{"formula": "Ce3CI5", "sg": "P-1", "xc": "r2SCAN+U", "density-of-states mass of conduction electrons [m₀]": 5.2, "effective conduction band density of states (300 K) [cm^-3]": 3e+20, "energy offset of the next same-spin conduction band [eV]": 0.02, "m_h [m₀]": 2.2, "density-of-states mass m_d* for holes [m₀]": 2.6, "effective density of states in the valence band at room temperature [cm^-3]": 1.1e+20}
{"formula": "AsSeI", "sg": "P21/c", "xc": "r2SCAN+rVV10", "density-of-states mass of conduction electrons [m₀]": 0.88, "effective conduction band density of states (300 K) [cm^-3]": 2.1e+19, "spacing of the two lowest CBs [eV]": 0.00, "m_h [m₀]": 2.1, "density-of-states mass m_d* for holes [m₀]": 3.4, "effective density of states in the valence band at room temperature [cm^-3]": 1.6e+20}
{"formula": "C17H13NO", "sg": "P-1", "xc": "r2SCAN+rVV10", "density-of-states mass of conduction electrons [m₀]": 4.9, "effective conduction band density of states (300 K) [cm^-3]": 2.7e+20, "spacing of the two lowest CBs [eV]": 0.30, "m_h [m₀]": 8.3, "density-of-states mass m_d* for holes [m₀]": 8.7, "effective density of states in the valence band at room temperature [cm^-3]": 6.4e+20}
{"formula": "LiNbIrAl", "sg": "F-43m", "xc": "r²SCAN", "density-of-states mass of conduction electrons [m₀]": 0.63, "effective conduction band density of states (300 K) [cm^-3]": 1.3e+19, "spacing of the two lowest CBs [eV]": 1.29, "m_h [m₀]": 0.27, "density-of-states mass m_d* for holes [m₀]": 0.91, "effective density of states in the valence band at room temperature [cm^-3]": 2.2e+19}
{"formula": "BaIn2O4", "sg": "Fd-3m", "xc": "r²SCAN", "density-of-states mass of conduction electrons [m₀]": 0.32, "effective conduction band density of states (300 K) [cm^-3]": 4.5e+18, "spacing of the two lowest CBs [eV]": 3.82, "m_h [m₀]": 11, "density-of-states mass m_d* for holes [m₀]": 32, "effective density of states in the valence band at room temperature [cm^-3]": 4.5e+21}
{"formula": "C10H5Ag2N3O4", "sg": "Cc", "xc": "r2SCAN+rVV10", "density-of-states mass of conduction electrons [m₀]": 3.6, "effective conduction band density of states (300 K) [cm^-3]": 1.7e+20, "spacing of the two lowest CBs [eV]": 0.07, "m_h [m₀]": 2.2, "density-of-states mass m_d* for holes [m₀]": 4.1, "effective density of states in the valence band at room temperature [cm^-3]": 2.1e+20}
{"formula": "Cu6GeWSe8", "sg": "P63mc", "xc": "r²SCAN", "density-of-states mass of conduction electrons [m₀]": 0.17, "effective conduction band density of states (300 K) [cm^-3]": 1.8e+18, "spacing of the two lowest CBs [eV]": 0.24, "m_h [m₀]": 1.3, "density-of-states mass m_d* for holes [m₀]": 2.6, "effective density of states in the valence band at room temperature [cm^-3]": 1e+20}
{"formula": "Ca2CuScO3Se", "sg": "P4/nmm", "xc": "r²SCAN", "density-of-states mass of conduction electrons [m₀]": 0.36, "effective conduction band density of states (300 K) [cm^-3]": 5.4e+18, "spacing of the two lowest CBs [eV]": 0.50, "m_h [m₀]": 1.3, "density-of-states mass m_d* for holes [m₀]": 3.8, "effective density of states in the valence band at room temperature [cm^-3]": 1.8e+20}
{"formula": "Li4Y3NpSe8", "sg": "R-3m", "xc": "r²SCAN", "density-of-states mass of conduction electrons [m₀]": 0.96, "effective conduction band density of states (300 K) [cm^-3]": 2.4e+19, "energy offset of the next same-spin conduction band [eV]": 0.00, "m_h [m₀]": 2.9, "density-of-states mass m_d* for holes [m₀]": 7.7, "effective density of states in the valence band at room temperature [cm^-3]": 5.4e+20}
{"formula": "KHgCoCl5", "sg": "C2/c", "xc": "r2SCAN+U+rVV10", "density-of-states mass of conduction electrons [m₀]": 0.85, "effective conduction band density of states (300 K) [cm^-3]": 2e+19, "energy offset of the next same-spin conduction band [eV]": 0.36, "m_h [m₀]": 2.6, "density-of-states mass m_d* for holes [m₀]": 2.9, "effective density of states in the valence band at room temperature [cm^-3]": 1.2e+20}
{"formula": "Sr5AgO6", "sg": "C2/m", "xc": "r²SCAN", "density-of-states mass of conduction electrons [m₀]": 26, "effective conduction band density of states (300 K) [cm^-3]": 3.3e+21, "energy offset of the next same-spin conduction band [eV]": 2.63, "m_h [m₀]": 1.9, "density-of-states mass m_d* for holes [m₀]": 9.6, "effective density of states in the valence band at room temperature [cm^-3]": 7.5e+20}
{"formula": "Rb3PuV2O8", "sg": "P-3m1", "xc": "r²SCAN", "density-of-states mass of conduction electrons [m₀]": 3.3, "effective conduction band density of states (300 K) [cm^-3]": 1.5e+20, "energy offset of the next same-spin conduction band [eV]": 0.00, "energy distance to the bottom of the conduction band of opposite spin [eV]": 0.25, "density-of-states mass m_d* for holes [m₀]": 22, "effective density of states in the valence band at room temperature [cm^-3]": 2.6e+21}
{"formula": "CoCd4Po5", "sg": "I-4", "xc": "r2SCAN+rVV10", "density-of-states mass of conduction electrons [m₀]": 0.074, "effective conduction band density of states (300 K) [cm^-3]": 5e+17, "energy offset of the next same-spin conduction band [eV]": 0.90, "m_h [m₀]": 1.2, "density-of-states mass m_d* for holes [m₀]": 5.4, "effective density of states in the valence band at room temperature [cm^-3]": 3.1e+20}
{"formula": "Mg2V(PO4)(P2O7)", "sg": "P21/c", "xc": "r2SCAN+U", "density-of-states mass of conduction electrons [m₀]": 15, "effective conduction band density of states (300 K) [cm^-3]": 1.5e+21, "energy offset of the next same-spin conduction band [eV]": 0.00, "energy distance to the bottom of the conduction band of opposite spin [eV]": 1.25, "density-of-states mass m_d* for holes [m₀]": 21, "effective density of states in the valence band at room temperature [cm^-3]": 2.5e+21}
{"formula": "TlScGa2Br6", "sg": "R3", "xc": "r2SCAN+rVV10", "density-of-states mass of conduction electrons [m₀]": 5.4, "effective conduction band density of states (300 K) [cm^-3]": 3.1e+20, "spacing of the two lowest CBs [eV]": 0.02, "m_h [m₀]": 1.0, "density-of-states mass m_d* for holes [m₀]": 1.0, "effective density of states in the valence band at room temperature [cm^-3]": 2.5e+19}
{"formula": "Ba2TeS", "sg": "R-3m", "xc": "r2SCAN+rVV10", "density-of-states mass of conduction electrons [m₀]": 1.0, "effective conduction band density of states (300 K) [cm^-3]": 2.6e+19, "spacing of the two lowest CBs [eV]": 2.57, "m_h [m₀]": 0.83, "density-of-states mass m_d* for holes [m₀]": 1.4, "effective density of states in the valence band at room temperature [cm^-3]": 4.3e+19}
{"formula": "CeAl4C4", "sg": "I4/m", "xc": "r²SCAN", "density-of-states mass of conduction electrons [m₀]": 6.8, "effective conduction band density of states (300 K) [cm^-3]": 4.4e+20, "spacing of the two lowest CBs [eV]": 0.10, "m_h [m₀]": 1.4, "density-of-states mass m_d* for holes [m₀]": 5.3, "effective density of states in the valence band at room temperature [cm^-3]": 3.1e+20}
{"formula": "Y2Zr2O5S2", "sg": "I4/mmm", "xc": "r²SCAN", "density-of-states mass of conduction electrons [m₀]": 1.5, "effective conduction band density of states (300 K) [cm^-3]": 4.4e+19, "spacing of the two lowest CBs [eV]": 0.01, "m_h [m₀]": 0.83, "density-of-states mass m_d* for holes [m₀]": 2.5, "effective density of states in the valence band at room temperature [cm^-3]": 9.9e+19}
{"formula": "KTlSeO4", "sg": "Cmcm", "xc": "r²SCAN", "density-of-states mass of conduction electrons [m₀]": 3.0, "effective conduction band density of states (300 K) [cm^-3]": 1.3e+20, "spacing of the two lowest CBs [eV]": 0.00, "m_h [m₀]": 0.98, "density-of-states mass m_d* for holes [m₀]": 2.7, "effective density of states in the valence band at room temperature [cm^-3]": 1.1e+20}
{"formula": "CsRbAgP", "sg": "P21/m", "xc": "r2SCAN+rVV10", "density-of-states mass of conduction electrons [m₀]": 0.48, "effective conduction band density of states (300 K) [cm^-3]": 8.4e+18, "spacing of the two lowest CBs [eV]": 0.52, "m_h [m₀]": 2.3, "density-of-states mass m_d* for holes [m₀]": 2.0, "effective density of states in the valence band at room temperature [cm^-3]": 7.3e+19}
{"formula": "Zr4O5N2", "sg": "P1", "xc": "r²SCAN", "density-of-states mass of conduction electrons [m₀]": 0.97, "effective conduction band density of states (300 K) [cm^-3]": 2.4e+19, "spacing of the two lowest CBs [eV]": 0.16, "m_h [m₀]": 1.2, "density-of-states mass m_d* for holes [m₀]": 1.4, "effective density of states in the valence band at room temperature [cm^-3]": 4e+19}
{"formula": "C11H9ClO4", "sg": "P21", "xc": "r2SCAN+rVV10", "density-of-states mass of conduction electrons [m₀]": 8.9, "effective conduction band density of states (300 K) [cm^-3]": 6.7e+20, "spacing of the two lowest CBs [eV]": 0.00, "m_h [m₀]": 6.8, "density-of-states mass m_d* for holes [m₀]": 6.5, "effective density of states in the valence band at room temperature [cm^-3]": 4.2e+20}
{"formula": "Li2CaMoCl8", "sg": "P-1", "xc": "r2SCAN+U+rVV10", "density-of-states mass of conduction electrons [m₀]": 5.4, "effective conduction band density of states (300 K) [cm^-3]": 3.2e+20, "energy offset of the next same-spin conduction band [eV]": 1.24, "m_h [m₀]": 23, "density-of-states mass m_d* for holes [m₀]": 12, "effective density of states in the valence band at room temperature [cm^-3]": 1.1e+21}
{"formula": "C16H19ClO2S", "sg": "P-1", "xc": "r2SCAN+rVV10", "density-of-states mass of conduction electrons [m₀]": 3.6, "effective conduction band density of states (300 K) [cm^-3]": 1.7e+20, "spacing of the two lowest CBs [eV]": 0.11, "m_h [m₀]": 11, "density-of-states mass m_d* for holes [m₀]": 10, "effective density of states in the valence band at room temperature [cm^-3]": 8e+20}
{"formula": "C7H6N4O4", "sg": "P-1", "xc": "r2SCAN+rVV10", "density-of-states mass of conduction electrons [m₀]": 4.3, "effective conduction band density of states (300 K) [cm^-3]": 2.2e+20, "spacing of the two lowest CBs [eV]": 0.01, "m_h [m₀]": 4.1, "density-of-states mass m_d* for holes [m₀]": 4.1, "effective density of states in the valence band at room temperature [cm^-3]": 2.1e+20}
{"formula": "NaPtAtO6", "sg": "P312", "xc": "r²SCAN", "density-of-states mass of conduction electrons [m₀]": 1.3, "effective conduction band density of states (300 K) [cm^-3]": 3.8e+19, "spacing of the two lowest CBs [eV]": 2.31, "m_h [m₀]": 3.1, "density-of-states mass m_d* for holes [m₀]": 9.1, "effective density of states in the valence band at room temperature [cm^-3]": 6.9e+20}
{"formula": "LiURuO6", "sg": "P-31c", "xc": "r²SCAN", "density-of-states mass of conduction electrons [m₀]": 7.5, "effective conduction band density of states (300 K) [cm^-3]": 5.2e+20, "energy offset of the next same-spin conduction band [eV]": 0.00, "m_h [m₀]": 4.2, "density-of-states mass m_d* for holes [m₀]": 12, "effective density of states in the valence band at room temperature [cm^-3]": 1e+21}
{"formula": "LaP2", "sg": "Cc", "xc": "r²SCAN", "density-of-states mass of conduction electrons [m₀]": 0.67, "effective conduction band density of states (300 K) [cm^-3]": 1.4e+19, "spacing of the two lowest CBs [eV]": 0.14, "m_h [m₀]": 0.91, "density-of-states mass m_d* for holes [m₀]": 0.82, "effective density of states in the valence band at room temperature [cm^-3]": 1.9e+19}
{"formula": "Hf2ZrNi4Sb4", "sg": "I-42m", "xc": "r²SCAN", "density-of-states mass of conduction electrons [m₀]": 2.2, "effective conduction band density of states (300 K) [cm^-3]": 8e+19, "spacing of the two lowest CBs [eV]": 0.00, "m_h [m₀]": 0.73, "density-of-states mass m_d* for holes [m₀]": 2.5, "effective density of states in the valence band at room temperature [cm^-3]": 1e+20}
{"formula": "C11H10ClN3O", "sg": "P-1", "xc": "r2SCAN+rVV10", "density-of-states mass of conduction electrons [m₀]": 6.1, "effective conduction band density of states (300 K) [cm^-3]": 3.8e+20, "spacing of the two lowest CBs [eV]": 0.01, "m_h [m₀]": 26, "density-of-states mass m_d* for holes [m₀]": 12, "effective density of states in the valence band at room temperature [cm^-3]": 1.1e+21}
{"formula": "K3Sm2ErS6", "sg": "C2/m", "xc": "r2SCAN+rVV10", "density-of-states mass of conduction electrons [m₀]": 1.4, "effective conduction band density of states (300 K) [cm^-3]": 4.1e+19, "spacing of the two lowest CBs [eV]": 0.46, "m_h [m₀]": 0.89, "density-of-states mass m_d* for holes [m₀]": 1.7, "effective density of states in the valence band at room temperature [cm^-3]": 5.3e+19}
{"formula": "SrBi2Ta2O9", "sg": "I4/mmm", "xc": "r²SCAN", "density-of-states mass of conduction electrons [m₀]": 1.1, "effective conduction band density of states (300 K) [cm^-3]": 2.9e+19, "spacing of the two lowest CBs [eV]": 0.00, "m_h [m₀]": 3.9, "density-of-states mass m_d* for holes [m₀]": 5.5, "effective density of states in the valence band at room temperature [cm^-3]": 3.2e+20}